DFT results

crystal & space group & method & remark & result \\
\hline
tetragonal Tm5CuAl2 & #140 & the learned potential PET-OMat, at its own relaxed structure and not DFT's & - & V_0 (MLIP-relaxed structure) 24.36 Å³ per atom; MLIP formation energy (MLIP-relaxed structures) -0.235 eV/atom; energy relative to competing phases from a machine-learning potential at its own optimized geometries 63 meV per atom \\
Li2Y3Mn2Te8 & P-3m1 & GGA-PBE & - & max. atomic moment 3.97 μ_B; magnetisation μ_0M 0.23 T; magnitude of the spin polarisation of the Fermi-level density of states 100 %; min(E_non-FM) − E_FM 20.3 meV per magnetic atom \\
SrCdSiS4 & I-4 & r2SCAN+rVV10 & - & formation energy -1.30 eV/atom \\
tetragonal LiIrAs & #129 & r²SCAN & - & calculated electronic band gap 0.00 eV \\
CrRe3B2 & Cmmm & r²SCAN & - & crystallographic density D_x 15.75 g cm⁻³; E_coh 6.69 eV/atom; density of states at the Fermi level 0.45 per eV per atom \\
monoclinic HgSi2H6 & #14 & r2SCAN+D4 & - & crystallographic density D_x 3.35 g cm⁻³; energy relative to the most stable decomposition products 65 meV per atom \\
orthorhombic SeO2 & #64 & HSE & - & calculated direct gap E_g^dir 5.28 eV \\
orthorhombic EuNiSn2 & #63 & r²SCAN & - & net magnetic moment μ 0.00 μ_B/atom \\
cubic perovskite CsCdF3 & Pm-3m & GGA-PBE & - & volume per atom 18.9 Å³ per atom \\
trigonal MgNi11H6 & #157 & GGA-PBE & - & crystallographic density D_x 7.61 g cm⁻³; energy relative to the most stable decomposition products 29 meV per atom; E_coh 3.78 eV/atom; density of states at the Fermi level 0.70 per eV per atom \\
monoclinic Tl3BrF2 & #11 & HSEsol & - & net magnetic moment μ 0.00 μ_B/atom \\
monoclinic NaGeO(AsO4) & #15 & GGA-PBEsol & - & crystallographic density D_x 4.65 g cm⁻³ \\
LaNiIr4 & P-6m2 & r²SCAN & - & incompressibility 227 GPa \\
LaFeI3Cl3 & R3 & r2SCAN+rVV10 & - & crystallographic density D_x 4.21 g cm⁻³; energy relative to the most stable decomposition products 144 meV per atom; E_coh 3.61 eV/atom \\
monoclinic CsBiO2 & #15 & HSE & - & calculated direct gap E_g^dir 3.44 eV; crystallographic density D_x 6.13 g cm⁻³ \\
hexagonal VZn2 & #191 & GGA-PBE & - & volume per atom 14.5 Å³ per atom \\
LuCo2 & I41/amd & r²SCAN & - & crystallographic density D_x 11.05 g cm⁻³; energy relative to the most stable decomposition products -26 meV per atom; E_coh 4.80 eV/atom; density of states at the Fermi level 1.11 per eV per atom \\
monoclinic SmTiO3Cl & #12 & HSE & 4f levels left out & calculated electronic band gap 4.99 eV \\
hexagonal ScHS & #194 & HSEsol & - & calculated electronic band gap 1.71 eV \\
cubic LaRh3B & #221 & GGA-PBE & - & formation energy -0.68 eV/atom \\
rhombohedral Sr2CuO2Br & #166 & r2SCAN+rVV10 & - & formation energy -2.30 eV/atom \\
rhombohedral LuCuO2 & #166 & HSE & - & calculated electronic band gap 3.91 eV \\
monoclinic Pt2BeAl & #4 & r²SCAN & - & crystallographic density D_x 13.34 g cm⁻³; energy relative to the most stable decomposition products 93 meV per atom; E_coh 5.53 eV/atom; density of states at the Fermi level 0.32 per eV per atom \\
L12 ThIn3 & - & r²SCAN & - & incompressibility 72 GPa \\